DFT results

wurtzite AlN (space group P63mc), Sr on Al's site, charge +1, spin 1, about Cs symmetry, nucleus: Al with 4 N at 1.87 to 1.90 Å, 4.51 Å from the atom with the most spin, mean of 2 alike
functional: DD-PBE0 on HSE06 geometries
remark: the isotropic part lacks core polarization
isotropic ²⁷Al hyperfine coupling a: 1.93 MHz
axial ²⁷Al hyperfine coupling b (A∥ = a + 2b): 0.81 MHz